DFT results

Crystal  Symmetry  System  Method  Result
TiVNbHfSi8  Cm  1 + 1 superlattice  SevenNet-l3i5 (machine-learned potential)  average volume per atom 15 A^3/atom
EuGe2  P6/mmm  -  LDA  magnetization M 2.3 Bohr magnetons per atom
Zn3Mg3SSe5  Cm  1 + 1 superlattice  PBEsol  average volume per atom 24 A^3/atom
CuAu-type Ga0.5In0.5P  -  -  PBE  enthalpy of formation -0.3 eV/atom
In2AlBN4  P3m1  1 + 1 superlattice  PW91  average volume per atom 12 A^3/atom
CuAu-ordered GaP0.5As0.5  -  -  GFN1-xTB (tight binding)  bulk modulus 63 GPa
ZrTaGe2  Pmmm  -  PET-MAD-S 1.6 (machine-learned potential)  average volume per atom 18 A^3/atom
CoO2  -  sheet, two layers, parallel, O over Co  r²SCAN+rVV10  magnetization M 0.3 Bohr magnetons per atom